Within r2SCAN meta-GGA, F₆NaRb₂Tl (space group No. 148) is found to have a static dielectric constant of 8.6. Within DFT (PBEsol), AlVZn₂ (space group No. 123) (cell parameters taken from NbZn₂Al) is found to have a lowest optical phonon at the zone centre (negative if imaginary) of 141.3 cm⁻¹. BiBrS (space group No. 11) was studied in rMGGAC, where its calculated band gap equals 2.24 eV. Measurements on BiBrS (SbSI type, Pnma) find a band gap of 1.88 eV. Within N12, Al₂SiSnSr (space group No. 156) is found to have a volume of 23.9 Å³ per atom. Within DFT (PBEsol), O₁₆Sn₃Zr₅ (space group No. 1) is found to have a mean electron effective mass of 0.54 electron masses. Within DFT-LDA, CdMoO₈SrW (space group No. 82) is found to have a calculated band gap of 2.64 eV. Within r2SCAN meta-GGA, GeSi₅ (space group No. 156) (remark: without LO-TO splitting) is found to have a highest zone-center phonon frequency of 506 cm⁻¹. Ba₂MnO₆Sn (space group No. 225) was studied in HISS (remark: not the ground state), where its net magnetic moment equals 0.30 μB per atom. Ag₂CaS₂ (space group No. 164) was studied in LDA (VWN), where its calculated smallest direct gap equals 0.693 eV. LuScZnIn (space group I4/mmm) (-3% biaxial strain in the (110) plane) was studied in PET-MAD-S 1.6 (machine-learned potential), where its energy relative to the unstrained cell equals 10.33 meV/atom and its mean in-plane stress, positive in tension equals -2.403 GPa. alpha-Si3N4 (space group P31c) (+4.5% shear strain between [0001] and [11-20]) was studied in r2SCAN+D3(BJ)-ATM, where its mean electronic relative permittivity equals 4.027 and its long-wavelength refractive index (mean over directions) equals 2.007. In experiments on unstrained Si3N4 (phase not stated), the electronic permittivity is 4. In experiments on unstrained Si3N4 (α, P31c), the refractive index is 2.1 (single crystal). ClHIn (space group No. 139) (P = 4 GPa) was studied in HISS, where its calculated smallest direct gap equals 3.384 eV.